AlCa2InO5 in Cmc2_1 by DFT (r2SCAN) -> maximum Pockels coefficient r_max 1.77 pm/V, maximum n³r 11.6 pm/V, largest n³r divided by the dielectric constant along the field 0.83 pm/V
KNaPrNbO5 in P4/nmm by DFT (r2SCAN) -> rms thermal displacement of K atoms parallel to c at 298 K 0.214 Å, u_rms,⊥c(K, 298 K) 0.131 Å, rms thermal displacement of Na atoms parallel to c at 298 K 0.093 Å, u_rms,⊥c(Na, 298 K) 0.096 Å, rms thermal displacement of Pr atoms parallel to c at 298 K 0.084 Å, u_rms,⊥c(Pr, 298 K) 0.069 Å